DFT results

## P migration along the coincidence-lattice interface of Ir(111) with Si-terminated 3C-SiC(111), 4:3 heterointerface supercell, azimuthal angle 30°, misfit strain of 1.9% and 1.9% accommodated in SiC
RPBE results
remark: the same calculation in r2SCAN missed its lab check; an idealized interface
P_Ir–V_Ir pair migration barrier along [$\bar{1}$01]: 1.90 eV
P_Ir–V_Ir pair migration barrier along [1$\bar{2}$1]: 1.90 eV
P interstitial(cy) migration barrier along [$\bar{1}$01]: 1.34 eV
P interstitial(cy) migration barrier along [1$\bar{2}$1]: 1.34 eV